formula & symmetry & case & theory & result \\
\hline
AlGaTe₄Zn & #82 & conduction electrons & r2SCAN+SOC & S (600 K, doping 1e+18 cm⁻³) -477 uV/K; S (600 K, doping 1e+19 cm⁻³) -283 uV/K; S (600 K, doping 1e+20 cm⁻³) -126 uV/K; S (600 K, doping 1e+21 cm⁻³) -65 uV/K \\
Rh2O3(II)-type Fe₂O₃ & - & - & r2SCAN+U & vibrational free energy at 50 K 67 meV/atom; vibrational free energy at 100 K 66 meV/atom; vibrational free energy at 200 K 59 meV/atom; vibrational free energy at 298 K 45 meV/atom; vibrational free energy at 600 K -35 meV/atom; vibrational free energy at 1000 K -196 meV/atom \\